DFT results

r²SCAN predicts that TaSiCSn (space group Pmm2, #25) (at 7.5 gigapascals) has a calculated E_gap of 0.00 eV.

PET-OMat-S (machine-learned potential) gives InAuNiSn (space group P3m1, #156) a mean atomic volume of 20.2 Å^3/atom.

PET-OMat-S+D3(BJ) (machine-learned potential) predicts that LiNbO3-type ZnGeO3 (space group R3c) has a mean atomic volume of 9.8 Å^3/atom.

PET-OMat-S (machine-learned potential) predicts that wurtzite indium phosphide (+6.75% shear, axes [11-20] and [1-100]) has an energy relative to the unstrained structure of 11.51 meV per atom and a shear stress of 2.069 GPa.

PET-OMat-S (machine-learned potential) predicts that Fe₂CoPd₂ (space group I4mm, #107) (remark: without LO-TO splitting) has a highest optical phonon frequency at Γ of 257 cm^-1.

PBE+D3(BJ) predicts that Sn₃SSe₅ (space group P3m1, #156) (lattice parameters set to Pt₃SSe₅ values) has a density of electronic states g(E) within roughly 0.2 eV on either side of the Fermi level of 0.258 states/eV per atom.

vdW-DF-C09 predicts that a sheet of P (-0.8% biaxial strain in its plane) has an ionization potential (IP) of 4.95 eV.

LDA predicts that an atomically thin sheet of vanadium disulfide has a maximum site-projected spin moment of 0.186 Bohr magnetons.

GW (G0W0@PBE) gives GaAlN₂ (space group P3m1, #156) a calculated E_gap of 3.89 eV.

PBEsol predicts that GaAl₇ (space group P4/mmm, #123) has a mean atomic volume of 16.3 Å^3/atom.

PBE gives Co₅Cu (space group P-3m1, #164) (-0.8% (0001) biaxial strain) a total magnetic moment per atom of 1.35 Bohr magnetons per atom.

LDA gives Nb₃WNi₄Si₄ (space group Pm, #6) (-2.4% (001) biaxial strain) a mean atomic volume of 12.5 Å^3/atom.

PBE gives Mg₂Cd₂Zn₃O₇ (space group R3m, #160) (+2.4% (0001) biaxial strain, out-of-plane dimension fixed) (remark: doubtful: the gap is so narrow that the bands may be inverted) a hole effective mass mh* harmonically averaged over directions of 0.500 mₑ.

PBE predicts that hexagonal InGaO₃ (at 6 gigapascals) has a CBM effective mass of 0.20 mₑ.

PBEsol gives an atomically thin sheet of In₈Te₂Se₅S (εyy = +3%, other strain components zero, y in-plane and ⊥ shortest lattice vector) an EA of 4.49 eV.

PBEsol+D3(BJ) predicts that LiC (space group P6₃/mmc, #194) has a calculated E_gap of 0.00 eV.